Task: estimate the PBEsol result for a silver substitutional on cobalt in γ′-Co$_3$Ta (1 in 24).
Answer: substitutional energy 1.7 eV

Q: What does HISS give for Ga4BAs3Sb2 (space group R3m)?
A: The calculated smallest valence-to-conduction band gap at the same k-point is 0.724 eV and the m$_h$* (harmonic average over directions) is 0.182 m_0.

Task: estimate the HSE06 result for the (100) surface of MgO$_5$TiZr (space group C2/m) (10.0 Å film).
Answer: calculated smallest valence-to-conduction band gap at the same k-point 4.420 eV

Task: estimate the optB88-vdW result for NbTe$_6$Ti$_2$ (space group C2/m).
Answer: N(E) within ~0.4 eV of E$_F$ 0.609 states/eV per atom